First-principles data

Ti₂Sn₂MoSe₁₀ (C2), ultrathin sheet, 1 ML | rev-vdW-DF2 | density of states within about 0.2 eV of the Fermi level: 0.519 states/eV per atom
In (P63/mmc), (0001) surface, 13.6 Å film | WC (remark: doubtful) | density of states within about 0.2 eV of the Fermi level: 0.543 states/eV per atom
2H-TaS₂, ultrathin sheet, 2 ML | r²SCAN+rVV10 | density of states within about 0.2 eV of the Fermi level: 0.755 states/eV per atom
Li2Si (R-3m), (11-20) surface, 6.5 Å film | DFT-PBEsol | density of states within about 0.2 eV of the Fermi level: 0.247 states/eV per atom